First-principles data

| formula | symmetry | system | functional | result |
|---|---|---|---|---|
| AgPd4(10-11) surface | No. 166 | film thickness 4.8 Å | BEEF-vdW | WF 5.23 eV |
| Y2Au2Pb | - | (100) film, about 8 Å thick, with Ag for the outermost Au | HSE06 | theoretical Eg 0.00 eV |
| TaAs | I41md | W substituting for Ta, 1 in 18 | PBEsol | substitutional energy 1.29 eV |
| NbS8Ta2W | No. 156 | - | r2SCAN+SOC | near-Fermi-level density of states (DOS, window half-width ≈ 0.4 eV) 0.481 states/eV per atom |
| BaIO6Rh(11-20) surface | No. 149 | film thickness 7.9 Å | LDA | theoretical Eg 0.72 eV |
| Ba4Sb3 | No. 220 | - | MS-B86bl | near-Fermi-level density of states (DOS, window half-width ≈ 0.4 eV) 0.982 states/eV per atom |
| CuGa4Rh3(100) surface | No. 139 | film thickness 8.0 Å | r2SCAN | near-Fermi-level density of states (DOS, window half-width ≈ 0.2 eV) 0.345 states/eV per atom |
| Hf2Nb3C5 | C2/m | Ta substituting for Nb (site 1 of 2), 1 in 9 | r2SCAN | lattice parameter a 5.558 Å; length of lattice vector b 3.209 Å; unit-cell edge length c 13.24 Å; average of the 6 shortest interatomic distances from the doping site 2.244 Å; volume change per atom -0.100 % |
| FNbO3Rb2(100) surface | No. 107 | film thickness 8.0 Å | PBEsol | E_vac − E_VBM 4.60 eV |
| MgPb6S7 | No. 12 | - | HSE06 | min. internuclear distance 2.623 Å |
| Ir6TaW | No. 123 | neutral vacant Ir site (site 2 of 2), 32 atoms per supercell, pure elements as reference | PBEsol | E_f 3.00 eV |
| Na2CuF4 | P21/c | (010) surface, 4.6 Å film | PBEsol | largest single-site spin moment (m_max) 0.685 μB |